Calculated properties

compound & case & theory & remark & result \\
\hline
bare TiSi$_{2}$ (001) substrate (C54 phase) & surface Ti atom (bonded to 6 Si, and to O and N of the adsorbate; 0.1 Å above the adsorbate-free surface's top heavy atom) beside intact adsorbed NO, adsorbed at a surface density of 0.64 × 10¹⁴ per cm² & r2SCAN on r2SCAN+rVV10 geometries & the thin slab distorts; the surface is metastable, as it has a lower form; at best metastable, as a reacted form is lower & Bader charge of Ti (ground state) 1.46 e; Bader charge of Ti (with the core hole, counting its charge) 1.05 e \\
bare TiN(100) & surface Ti atom (bonded to 5 N, and to O of the adsorbate; 0.1 Å below the adsorbate-free surface's top heavy atom; one of 3 alike) beside intact adsorbed tricarbonyl(1,3-cyclohexadiene)ruthenium, coverage 0.86 per nm² & r2SCAN on r2SCAN+rVV10 geometries & - & Bader charge of Ti (ground state) 1.87 e; Bader charge of Ti (with the core hole, counting its charge) 1.49 e; range of the initial-state Ti 2p3/2 shifts over the like atoms (highest less lowest) 0.12 eV \\
hydroxylated anatase TiO$_{2}$(001) slab with 4.7 terminally bound OH per nm² of surface & surface Ti atom (bonded to 5 O, and to N of the adsorbate; 1.5 Å below the adsorbate-free surface's top heavy atom) beside intact adsorbed SiMe3(NMe2), adsorbed at a surface density of 0.78 × 10¹⁴ per cm² & r2SCAN on r2SCAN+rVV10 geometries & the real surface's full reconstruction is left out; at best metastable, as a reacted form is lower & Bader charge of Ti (ground state) 2.31 e; Bader charge of Ti (with the core hole, counting its charge) 2.09 e \\